Q: What does r2SCAN+rVV10 give for a shorted capacitor of polar (Pca21) Hf0.5Zr0.5O2 (111) between Pt(111) electrodes (6 cation planes thick, ordered alloy, fcc Pt strained to fit the film, abrupt single-domain model, polarization counted from cubic fluorite, with 1/2 N added for each outermost cation at its top interface, polarized toward the top interface) (remark: not checked against measurements; an electrode reconstructed; an electrode reconstructed in the reference capacitor; includes any change in the interface's reconstruction)?
A: The nitrogen addition energy measured from the stoichiometric interface, with an uncorrected N2 reference at 0 K is 0.89 eV per N added.

Task: estimate the PBEsol ΔSCF on r2SCAN+rVV10 geometries result for a C atom (bonded to H and 2 C; C-C 1.38 to 1.39 Å; one of 2 alike) of intact adsorbed pyridine on pristine am-Al2O3 surface (adsorption density 0.90 nm⁻²) (remark: not checked against measurements; one small patch, and a learned potential made the glass; a bond of the surface opens; less sure, as electrons probably drifted into a level that the hole pulls down).
Answer: core-level C 1s binding-energy shift (relative to C bonded to H and 2 C in gaseous pyridine, the lower in binding energy of 2 such) 1.17 eV

Task: estimate the r2SCAN on r2SCAN+rVV10 geometries result for a Cl atom (in Cl3Ti; bonded to Ti) of the adsorbed product of the step TiCl3* → TiCl2* + Cl* (earlier: TiCl4 dissociates at its bond to Cl) on bare monoclinic-phase HfO2 (-111) substrate (adsorption density 0.76 nm⁻²) (remark: the product may have lower forms).
Answer: Cl Bader charge (ground state) -0.56 e, final-state Bader charge of Cl, including the core-hole charge 0.11 e and screening electrons gained by the adsorbate with the core hole (Bader count, which overstates charge transfer) 0.34

Task: estimate the PBEsol on HSE06 geometries result for the Co(Zr) defect in monoclinic ZrO2 (P21/c) (charge 0, spin 5/2, about C1 symmetry, nucleus: O with 1 Co at 2.14 Å and 2 Zr at 2.26 to 2.29 Å, 2.14 Å from the atom with the most spin).
Answer: ¹⁷O isotropic hyperfine coupling constant -13.4 MHz, anisotropic part b of the ¹⁷O hyperfine interaction (A∥ = a_iso + 2b) -11.3 MHz, oxygen-17 quadrupole coupling constant (QCC) -5.37 MHz and ∫(ρ↑ − ρ↓) dV over the atom's Voronoi cell 0.619 electrons

Q: What does PBEsol give for Pca2₁ Hf0.5Zr0.5O2 with 12.5% Sc on cation sites, compensated by vacancies on 3.12% of O sites ((111) film, +2% biaxial strain, Hf14Zr14Sc4O62 SQS cell, homogeneous polarization switching via the tetragonal phase) (remark: the same calculation in r2SCAN+rVV10 missed its lab check; the polar phase is strongly distorted; real films switch at far lower fields)?
A: The intrinsic coercive field from the maximum slope of the switching path, forward is 3.0 MV/cm and the Ec (intrinsic, max. path slope, backward) is 3.2 MV/cm.

Q: What does r2SCAN+rVV10 give for the reaction Zn(dmae)2* → Zn vacancy + Zn(dmae)2(g) (dmae = 2-dimethylaminoethoxide) at a top Zn atom (originally bonded to 5 F) on (110) facet of ZnF2 (periodic surface cell, 1.65 nm² in area) (remark: not checked against measurements; a state may be metastable)?
A: The E_des(etch product) is 5.45 eV.

Task: estimate the r²SCAN result for near-interface N_O in a-SiO2/a-InGaZnO4 (model 2) (1.5 Å deep in a-InGaZnO4, measured from interface 1) (remark: one site in one model; one charge is only metastable; the defect moves or rebonds away from this site; a nearby site is lower; a lower state of another sort isn't counted; includes a wider rearrangement of the stack; an unsure charge correction; the same calculation in HSE06 missed its lab check).
Answer: ε(+4/+3) − E_VBM, a-InGaZnO4 2.55 eV

Q: What does r2SCAN+rVV10 give for the etch step F2(g) → 2 F (each on 1 Ga) (F2 breaking its F-F bond) on clean (10-10) facet of GaN (simulation box with 0.99 nm² in-plane area)?
A: The E_HOMO (slab, before reaction, vs. vacuum) is -5.88 eV, the energy of the lowest unoccupied state of the initial slab, referenced to vacuum is -3.96 eV and the change in outward dipole moment per cell from the initial surface to the adsorbed products is -0.65 e Å.

Q: What does r2SCAN ΔSCF on HSE06 geometries give for an O atom (bonded to 2 Si at 1.61 to 1.63 Å with an angle of 142°; 2.1 Å from the defect's centre; 5.5 Å into the amorphous SiO2 from the other interface) at a Si dangling bond (backed by three O) with added Cl (charge 0; 5.7 Å into the amorphous SiO2 from the interface) in a stack of nitrided SiO2 on (001) silicon (remark: atoms' shifts narrowly missed their lab check; one small model of the interface)?
A: The O 1s chemical shift from the average binding energy in the bulk-like region of the amorphous SiO2 in the absence of the defect is 0.38 eV.

Task: estimate the RPBE//r2SCAN+rVV10 result for the reaction Ga* + 3 F* + 2 H2(g) → Ga vacancy + GaH2F(g) + 2 HF(g) at a top Ga atom (originally bonded to 5 F) on GaF3(01-12) at its fivefold site (2.01 nm² cell) (remark: r2SCAN+rVV10 missed its lab check on which materials etch).
Answer: overall reaction energy per atom removed 3.12 eV

Task: estimate the TASK on r2SCAN geometries result for ZnTe (F-43m) with Li on 3.12% of the Zn sites (5.6×10²⁰ cm⁻³) (periodic array of neutral dopants, at the undoped r2SCAN+rVV10 lattice, no spin-orbit coupling) (remark: not checked against measurements).
Answer: band velocity at the Fermi surface normalized to the undoped band's (corrected for the dopant array's band folding) 0.97, unfolded spectral weight at the Fermi level 97 %, proportion of the band's wavefunction weight on Li sites at E = EF 0.3 % and replaced-atom character of the undoped band at the Fermi surface 0.5 %

Q: What does LAK on r2SCAN geometries give for an O atom (bonded to 1 In and 3 Zn at 1.96 to 2.09 Å) in amorphous indium zinc oxide with an atomic In:Zn ratio of 1:2 (sample 7, generated by quenching, no defect introduced) (remark: such values missed their lab check; a learned potential made the glass)?
A: The C_Q (e²qQ/h) of ¹⁷O is -1.47 MHz.

Q: What does HSE06 on r2SCAN geometries give for an H atom (of a hydroxyl; nearest O at 1.003 and 1.68 Å; its O has In at 2.12 Å (which has 6 O), In at 2.24 Å (4 O), In at 2.50 Å (6 O)) at interstitial H (charge -1; as a hydroxyl; nearest metals Zn at 2.4 Å, In at 2.6 Å, In at 2.9 Å, In at 3.0 Å and In at 3.0 Å) in amorphous indium zinc oxide with an atomic In:Zn ratio of 5:1 (remark: such values missed their lab check, which had only other elements; a learned potential made the glass; the structure isn't a minimum in HSE06; it may ionize in a larger cell; metals trap two of the electrons, and in HSE06 such forms are almost never as stable as charge +1; includes a lasting rearrangement of the glass)?
A: The ²H quadrupole coupling constant C_Q is 0.186 MHz and the ηQ is 0.05.

Task: estimate the r²SCAN result for a Si dangling-bond site backed by three C and substituted with B, near the Al2O3/4H-SiC(0001) interface (0.9 Å from the Al2O3/4H-SiC(0001) Si-face interface (interface 1), on the 4H-SiC side) (remark: one site in one model; shallow levels aren't counted).
Answer: lowest-energy charge state throughout the 4H-SiC gap 0.00 e

Q: What does binary-encounter-Bethe (BEB) theory on G0W0 levels//ωB97X-D3(BJ) give for gaseous ZrCl3Br (name: bromotrichlorozirconium) (remark: not checked against measurements)?
A: The kiz (Maxwellian, Te = 2 eV) is 3.2e-16 m³/s, the kiz (Maxwellian, Te = 3 eV) is 3.3e-15 m³/s, the kiz (Maxwellian, Te = 5 eV) is 2.4e-14 m³/s and the kiz (Maxwellian, Te = 10 eV) is 1.3e-13 m³/s.

Task: estimate the r2SCAN+rVV10 result for a free-standing (101) film of 6 cation layers cut from tetragonal (P42/nmc) Hf0.5Zr0.5O2 (indexed on a 3.6 × 3.6 × 5.2 Å cell, Hf and Zr in alternate planes, bare, doped with 2 Lu for Hf and 1 O vacancy per 45 Å² cell, dopants in the outermost cation layer) (remark: this method missed its lab check; the doped film is only metastable; the doped film is only metastable with the dopants in the middle; includes a rearrangement of a face with the dopants in the middle).
Answer: segregation energy per Lu atom from the film center, negative if favored -0.441 eV per Lu

Q: What does TASK give for La_Al defect near the interface between amorphous Al2O3 and the amorphous InGa3Zn2O8 beneath it (a-InGa3Zn2O8 side, 0.4 Å from interface 1, site with 5 O nearest neighbors) (remark: one site in one model; a metastable level in HSE06; includes a wider rearrangement of the stack; involves a charge at which the stack's own anions bond to each other; not converged with the cell's size)?
A: The ε(+2/+1) − E_VBM, a-InGa3Zn2O8 is 1.24 eV.

Task: estimate the HSE06 on r2SCAN geometries result for a Zn atom (bonded to 4 O; to 5 O without the defect; 3.58 Å from the defect) at interstitial H (charge -1; as a hydroxyl; nearest metals Zn at 2.3 Å, In at 2.5 Å, Ga at 2.8 Å, In at 3.0 Å and Zn at 3.2 Å) in amorphous phase of In-Ga-Zn-O with 5:1:6 cation stoichiometry (remark: such values missed their lab check; a learned potential made the glass; it may ionize in a larger cell; metals trap two of the electrons, and in HSE06 such forms are almost never as stable as charge +1; includes a lasting rearrangement of the glass; the sign means little, as η is near 1).
Answer: C_Q (e²qQ/h) of ⁶⁷Zn 20.2 MHz

Q: What does r2SCAN+rVV10 give for the etch step (*As)2(*AsBr)GaBr → the surface without it + GaBr(g) (GaBr leaving; once the site has reacted with 1 Br2) on bare GaAs(110) (1.35 nm² cell) (remark: not checked against measurements)?
A: The energy of reaction to form the isolated products is 2.73 eV and the desorption energy E_des of the volatile product is 1.20 eV.

Q: What does HSE06 give for the Li(Al)–Mg(Al) center in wurtzite AlN (P63mc) (charge -1, spin 1, about Cs symmetry, nucleus: Li with 4 N at 1.92 to 2.23 Å, part of the defect, 2.15 Å from the atom with the most spin)?
A: The ⁷Li A-tensor eigenvalue with the smallest absolute value is -0.87 MHz, the ⁷Li A-tensor eigenvalue with the second-largest absolute value is -3.37 MHz and the largest-magnitude principal value of the ⁷Li hyperfine tensor is -7.37 MHz.

Q: What does HSE06 give for the Ga(In)–Ga(In) center in c-In2O3 (charge +1, spin 1/2, on the In site with 6 O at a mean 2.18 Å and the In site with 6 O at a mean 2.19 Å, about C1 symmetry, nucleus: O with 1 Ga at 2.08 Å and 2 In at 2.19 to 2.31 Å, with the most spin)?
A: The oxygen-17 hyperfine interaction tensor eigenvalue closest to zero is 75.1 MHz, the ¹⁷O A-tensor eigenvalue of intermediate magnitude is 75.9 MHz, the largest-magnitude principal value of the ¹⁷O hyperfine tensor is -298 MHz and the core correction A1c to the ¹⁷O Fermi-contact hyperfine coupling is 108 MHz.

Q: What does HSE06 give for Pb on Ti's site in rhombohedral BaTiO3 (R3m) (with the pure elements as reservoirs) (remark: a hybrid suits this metal reservoir poorly; not checked against measurements)?
A: The energy of defect formation with the Fermi level at the gap centre is 7.93 eV, the most stable charge state with the Fermi level at midgap is 0.00 e, the charge-state 0 formation energy (EF at the VB maximum) is 7.93 eV and the charge-state -2 formation energy (EF at the VB maximum) is 13.64 eV.

Task: estimate the rev-vdW-DF2//r2SCAN+rVV10 result for the etch step (*N)2(*NH)Sn(NH2) + HCl(g) → (*N)2(*NH)SnCl + NH3(g) (HCl replacing NH2; Sn in place of the reacting Si atom) on β-Si3N4(0001) surface with 6.0 NH2 groups and 6.0 NH groups per nm² (simulation box with 1.50 nm² in-plane area) (remark: not checked against measurements).
Answer: ΔE (separated reactants → separated products) -0.98 eV, reaction energy from separated reactants to adsorbed products -1.03 eV and desorption energy E_des of the volatile product 0.06 eV

Task: estimate the RPBE on rescaled r2SCAN geometries result for a freestanding 0.79-nm-diameter nanowire oriented along the [010] direction of Ru2Si (Pnma) (15 atoms per unit cell, composition Ru10Si5) (remark: functionals differ widely on its moments).
Answer: maximum atomic magnetic moment 0.88 μ_B, lowest site magnetic moment (largest moment taken as positive) -0.03 μ_B and sum of local magnetic moments per 15-atom cell 3.24 μ_B

Q: What does ωB97M-V/C-PCM//B3LYP-D4 give for the aq. reaction yielding SiH3(NH2) + Si(SiH3)3(OP(O)(OH)2) from H3PO4 + Si(SiH3)3(NHSiH3) (1 mol dm⁻³ in pure water, undissociated forms, no explicit solvent) (remark: checked against only a few measurements)?
A: The Gibbs free energy of reaction at 25 °C is -29.1 kJ/mol.

Q: What does PBEsol on r2SCAN geometries give for vacancy-assisted manganese migration in RhSi (Pnma) (Rh-site species + V_Rh pair, cell setting b < a < c, chemical-potential range cut off by elemental precipitation or spontaneous vacancies, stability against other compounds not imposed) (remark: the same calculation in r2SCAN missed its lab check; an upper bound; diffusion in real samples may be far faster)?
A: The diffusion activation energy at the equilibrium vacancy concentration under Rh-rich conditions is 5.58 eV and the diffusion activation energy at the equilibrium vacancy concentration under Si-rich conditions is 3.81 eV.

Task: estimate the ωB97M-V//ωB97X-D3(BJ) result for the gas-phase protolysis Ni(CH2CHCH2)Cp + CH3CH2OH → Ni(CH3CH2O)Cp + CH3CHCH2.
Answer: Eckart tunneling coefficient at the highest-lying TS of the triplet channel at 100 °C 3.8, Eckart tunneling coefficient at the highest-lying TS of the triplet channel at 200 °C 2.2, Eckart tunneling coefficient at the highest-lying TS of the triplet channel at 300 °C 1.7 and Eckart tunneling coefficient at the highest-lying TS of the triplet channel at 400 °C 1.5

Q: What does B3LYP-D4/C-PCM give for the aqueous cleavage of the Ge-O bond of Ge(OH)3-OGe(OH)3 (a cluster model of GeO2) by H3PO4 (4 further explicit waters, etchant at 1 mol/L, associative path) (remark: this method missed its lab check)?
A: The ΔG(lower → upper point) at T = 25 °C using the barrier-determining pair from ωB97M-V is 11.8 kJ/mol.

Task: estimate the optB88-vdW//rev-vdW-DF2 result for CO2 adsorbed on the Ru(10-15) surface precovered with 14.8 × 10^14 O atoms/cm² (slab area 1.35 × 10⁻¹⁴ cm² per cell) (remark: the same calculation in rev-vdW-DF2 missed its lab check on clean surfaces; the search may have missed a lower arrangement of the layer).
Answer: Ead (negative = bound) -0.31 eV

Q: What does DD-PBE0 on HSE06 geometries give for the La(Zr)–N(O) center in zircon-type ZrSiO4 (charge +1, spin 1/2, about C1 symmetry, nucleus: Zr with 7 O at 2.04 to 2.50 Å and 1 N at 2.26 Å, 2.26 Å from the atom with the most spin) (remark: a lower, rearranged state exists; the isotropic part is numerically unsure by about 3 MHz; the isotropic part lacks core polarization)?
A: The ⁹¹Zr isotropic hyperfine coupling constant is 9.51 MHz.

Task: estimate the r2SCAN+rVV10 on rescaled rev-vdW-DF2 geometries result for outward migration of S at the FM Co(0001) surface (S at 2.1 atoms/nm², initial state the most stable site 2.15–4.3 Å beneath the surface, final state the most stable surface site) (remark: not checked against measurements; metastable, as a structure with a displaced host atom lies lower; the saddle leads to a state with a displaced host atom; not the effective barrier, as the route passes a lower minimum that would trap the atom).
Answer: energy of the saddle point relative to the starting site, without zero-point energy 0.15 eV

Task: estimate the PBEsol result for a 6-atom Re cluster on bare wurtzite ZnO(10-10) (lowest form found, unreacted with the surface) (remark: the same calculation in r2SCAN+rVV10 missed its lab check; a larger cell may hold a lower, longer shape; rests on an intact structure that is metastable against reacting with the surface; a cluster reacted with the surface in this method).
Answer: energy gain per atom on clustering of isolated adatoms (positive if clustering is favorable) 3.97 eV, E_detach (one atom to an isolated adatom) 4.73 eV, formation energy per atom relative to the bulk metal 2.76 eV, cluster binding energy per atom with respect to atoms in vacuum (> 0 if bound) 6.03 eV and ΔE of fission into supported clusters of size 3 and 3 6.21 eV